{"compound": "hydrogenated amorphous silicon carbonitride (SiCN:H) with 39% H (modelled as Si36N22C28H54)", "system": "reaction Si-H + HBr → Si-Br + H2 of one molecule with one Si-H bond, at one 1.49 Å bond picked for a low product, with the attacked Si bonded to 1 H and 3 N, and the leaving H to 1 Si, before the molecule comes", "method": "r2SCAN+rVV10", "remark": "the glass is a bond-switching model", "q_Bader(attacked Si) [e]": 2.97, "AIM charge on the departing hydrogen atom [e]": -0.68}
{"compound": "amorphous hydrogenated silicon carbide (a-SiC:H) containing 42 at.% hydrogen (Si40C44H60 model)", "system": "reaction Si-CH3 + H2O → Si-OH + CH4 of one molecule with one Si-CH3 bond, at one 1.89 Å bond picked as typical, with the attacked Si bonded to 4 C, and the leaving C to 3 H and 1 Si at angles of 104°, 109° and 122° to the bond, before the molecule comes", "method": "r2SCAN+rVV10", "remark": "the glass is a bond-switching model", "q_Bader(attacked Si) [e]": 2.79, "AIM charge on the departing carbon atom [e]": -0.72}
{"compound": "organosilicate glass (SiCOH) with CH3/Si = 2/3 (Si27C18O45H54 model)", "system": "reaction Si-CH3 + H2 → Si-H + CH4 of one molecule with one Si-CH3 bond, pre-reactive complex, one typical scissile bond (1.83 Å), attack at Si bearing 3 O and 1 C, leaving-group C attached to 3 H and 1 Si at 109°, 111° and 112° to the scissile bond", "method": "r2SCAN+rVV10", "remark": "the glass is a bond-switching model", "q_Bader(attacked Si) [e]": 3.16, "AIM charge on the departing carbon atom [e]": -0.78, "Bader effective charge of the attacking H atom from the molecule [e]": -0.02, "transferred-H Bader charge [e]": 0.02}
{"compound": "hydrogenated amorphous silicon nitride (SiN:H) with 20% H (modelled as Si44N62H26)", "system": "reaction Si-H + H2O → Si-OH + H2 of one molecule with one Si-H bond, at one 1.47 Å bond picked as typical, with the attacked Si bonded to 1 H and 3 N, and the leaving H to 1 Si, with the molecule beside it, before it reacts", "method": "r2SCAN+rVV10", "remark": "the glass is a bond-switching model", "q_Bader(attacked Si) [e]": 2.98, "AIM charge on the departing hydrogen atom [e]": -0.65, "Bader charge on the O atom of the molecule [e]": -1.30, "transferred-H Bader charge [e]": 0.62}
{"compound": "a-SiOCN containing 11 at.% H (Si40O40N18C10H14 cell)", "system": "reaction Si-C + H2O → Si-OH + H-C of one molecule with one Si-C bond, at one 1.86 Å bond picked as typical, with the attacked Si bonded to 2 O, 1 N and 1 C, and the leaving C to 2 H and 2 Si at angles of 109°, 110° and 112° to the bond, at the transition state", "method": "r2SCAN+rVV10", "remark": "the glass is a bond-switching model", "q_Bader(attacked Si) [e]": 3.16, "AIM charge on the departing carbon atom [e]": -1.31, "Bader charge on the O atom of the molecule [e]": -1.39, "transferred-H Bader charge [e]": 0.47}
{"compound": "OSG network (SiCOH) of composition Si22C22O33H66 with as many CH3 groups as silicon atoms", "system": "reaction Si-CH3 + HCl → Si-Cl + CH4 of one molecule with one Si-CH3 bond, pre-reactive complex, one typical scissile bond (1.84 Å), attack at Si bearing 3 O and 1 C, leaving-group C attached to 3 H and 1 Si at 109°, 112° and 112° to the scissile bond", "method": "r2SCAN+rVV10", "remark": "the glass is a bond-switching model", "q_Bader(attacked Si) [e]": 3.15, "AIM charge on the departing carbon atom [e]": -0.78, "Bader charge on the Cl atom of the molecule [e]": -0.42, "transferred-H Bader charge [e]": 0.39}
{"compound": "Si30C10O55H30 supercell representing OSG (SiCOH) with 1 terminal methyl per 3 Si", "system": "reaction Si-O + H2O → Si-OH + H-O of one molecule with one Si-O bond, one 1.6 Å bond taken as typical, in a 145° Si–O–Si linkage with 4 O on the attacked Si and 2 Si on the leaving-group O, on reaching the transition state", "method": "r2SCAN+rVV10", "remark": "the glass is a bond-switching model", "q_Bader(attacked Si) [e]": 3.27, "AIM charge on the departing oxygen atom [e]": -1.53, "Bader charge on the O atom of the molecule [e]": -1.42, "transferred-H Bader charge [e]": 0.64}